Simulation summary

Task: estimate the r2SCAN on r2SCAN+rVV10 geometries result for an F atom (bonded to C) of intact adsorbed CF2 on amorphous HfO2 with 6.7 OH per nm² (coverage 0.84 per nm²) (remark: one small patch, and a learned potential made the glass; partly dissociated, with a bond stretched by over 18%; at best metastable, as a reacted form is lower; a bond of the surface opens).
Answer: F Bader charge (ground state) -0.69 e, q_Bader(F) with the core hole (hole charge included) 0.05 e and ΔN_Bader of the adsorbate (core-hole state minus ground state, overestimates charge transfer) 0.30